DFT results

compound; space group; system; theory; remark; result
Al3Sc (scandium trialuminide); Pm-3m; one N atom captured by the Al monovacancy, N with 3 Al and 2 Sc neighbors; RPBE on rescaled r2SCAN geometries; not checked against measurements; "binding energy of interstitial N to the vacancy (positive if they attract, without zero-point energy) 0.66 eV; binding energy of interstitial N to the vacancy (positive if they attract, with zero-point energy from r2SCAN) 0.65 eV"
Cu (copper); Fm-3m; N at a vacancy trap site, nitrogen with 5 Cu in its first coordination shell; RPBE on rescaled r2SCAN geometries; not checked against measurements; "binding energy of interstitial N to the vacancy (positive if they attract, without zero-point energy) 0.30 eV; binding energy of interstitial N to the vacancy (positive if they attract, with zero-point energy from r2SCAN) 0.30 eV"
V (vanadium metal); Im-3m; N at a vacancy trap site, nitrogen with 5 V in its first coordination shell; PBEsol on rescaled r2SCAN geometries; "not checked against measurements; run without spin, though r2SCAN would give the crystal moments; a site further from the vacancy may bind it more"; "binding energy of interstitial N to the vacancy (positive if they attract, without zero-point energy) -0.08 eV; binding energy of interstitial N to the vacancy (positive if they attract, with zero-point energy from r2SCAN) -0.07 eV"
Hf (hafnium metal); P63/mmc; N at a vacancy trap site, nitrogen with 5 Hf in its first coordination shell; RPBE on rescaled r2SCAN geometries; "not checked against measurements; a site further from the vacancy may bind it more"; "binding energy of interstitial N to the vacancy (positive if they attract, without zero-point energy) -0.41 eV; binding energy of interstitial N to the vacancy (positive if they attract, with zero-point energy from r2SCAN) -0.41 eV"
IrSi (iridium monosilicide); Pnma; one N atom captured by the Ir monovacancy, N with 3 Si and 1 Ir neighbors; PBEsol on rescaled r2SCAN geometries; not checked against measurements; "binding energy of interstitial N to the vacancy (positive if they attract, without zero-point energy) 1.78 eV; binding energy of interstitial N to the vacancy (positive if they attract, with zero-point energy from r2SCAN) 1.79 eV"
NiAl (nickel monoaluminide); Pm-3m; one N atom captured by the Ni monovacancy, N with 1 Ni and 4 Al neighbors; RPBE on rescaled r2SCAN geometries; not checked against measurements; "binding energy of interstitial N to the vacancy (positive if they attract, without zero-point energy) 0.96 eV; binding energy of interstitial N to the vacancy (positive if they attract, with zero-point energy from r2SCAN) 0.96 eV"
CuAl2 (copper dialuminide); I4/mcm; one N atom captured by the Al monovacancy, nitrogen with 4 Al in its first coordination shell; PBEsol on rescaled r2SCAN geometries; not checked against measurements; "binding energy of interstitial N to the vacancy (positive if they attract, without zero-point energy) 0.24 eV; binding energy of interstitial N to the vacancy (positive if they attract, with zero-point energy from r2SCAN) 0.24 eV"
Co (cobalt metal); Fm-3m; N at a vacancy trap site, ferromagnetic, N with 5 Co neighbors; PBEsol on rescaled RPBE geometries; not checked against measurements; "binding energy of interstitial N to the vacancy (positive if they attract, without zero-point energy) 0.42 eV; binding energy of interstitial N to the vacancy (positive if they attract, with zero-point energy from RPBE) 0.42 eV"